First-principles data

C10H16N2O7 (P1)
functional: r2SCAN+rVV10
ΔHf: -0.54 eV atom⁻¹

RhPd2PtSn2 (Pmc21)
functional: DFT-r2SCAN
ΔHf: -0.48 eV atom⁻¹

NbPd3Se4 (P-43m)
functional: r2SCAN+rVV10
ΔHf: -0.46 eV atom⁻¹

K2VCl4F2 (C2/m)
functional: r2SCAN+U+rVV10
ΔHf: -2.24 eV atom⁻¹

AgAuCr2Se4 (P-6m2)
functional: DFT-r2SCAN
ΔHf: -0.56 eV atom⁻¹

Ba4Co2NbMoO12 (Cmmm)
functional: r2SCAN+U
ΔHf: -2.63 eV atom⁻¹

Sc5Rh4Ga (P4/mmm)
functional: DFT-r2SCAN
ΔHf: -0.99 eV atom⁻¹

CoZnSn (Pnma)
functional: DFT-r2SCAN
ΔHf: 0.04 eV atom⁻¹

Rh6BSb2 (C2/m)
functional: DFT-r2SCAN
ΔHf: -0.35 eV atom⁻¹

TlBa2PaO6 (C2/m)
functional: DFT-r2SCAN
ΔHf: -2.87 eV atom⁻¹

PbY3O6 (R-3)
functional: DFT-r2SCAN
ΔHf: -3.12 eV atom⁻¹

CaCu3In2 (Cmcm)
functional: DFT-r2SCAN
ΔHf: -0.14 eV atom⁻¹